First-principles data

1. pristine NiSi(010) in the Pnma setting with b as the smallest lattice parameter, surface Ni atom (bonded to 4 Si, and to C and Ga of the adsorbate; 0.4 Å above the adsorbate-free surface's top heavy atom) beside intact adsorbed GaEt3, adsorption density 0.89 nm⁻²: r2SCAN ΔSCF on r2SCAN+rVV10 geometries (remark: its lab check passed, but had no case like this; the thin slab distorts; the surface is metastable, as it has a lower form; partly dissociated, with a bond stretched by over 18%; at best metastable, as a reacted form is lower) Ni 2p3/2 binding energy shift relative to the substrate peak -0.53 eV, Ni 2p3/2 XPS shift due to initial-state effects, measured from the substrate's own peak -0.51 eV, relaxation contribution to the Ni 2p3/2 chemical shift with respect to the substrate peak -0.02 eV